Computed values

crystal  system  method  remark  Hf 4f7/2 binding energy (referenced to the vacuum level of the adsorbate-free surface, calibrated to one measured line) [eV]
amorphous HfO2 with 6.7 OH per nm²  Hf atom (in C4H12HfN2; bonded to 2 N, and to 4 O of the surface) of the adsorbed product of the step O-H* + O-Hf(NMe2)3* → (O)2Hf(NMe2)2* + HNMe2 (earlier: Hf(NMe2)4 binds at O-H and loses NMe2 as HNMe2), coverage 0.84 per nm²  HSE06 ΔSCF on r2SCAN+rVV10 geometries  its lab check passed, but had no case like this; one small patch, and a learned potential made the glass; its calibration, in a metal, may not carry over; the product may have lower forms; less sure for a transition metal in a compound  20.23